{"formula": "Al3La2Zn", "sg": "Fmmm", "xc": "DFT (r2SCAN)", "La 5d orbital occupancy per atom": 2.4, "DOS-weighted average of E − E_F over occupied La 5d states [eV]": -1.70, "La 4f orbital occupancy per atom": 0.1, "DOS-weighted average of E − E_F over occupied La 4f states [eV]": -1.36, "Zn 3d orbital occupancy per atom": 9.9, "DOS-weighted average of E − E_F over occupied Zn 3d states [eV]": -7.28}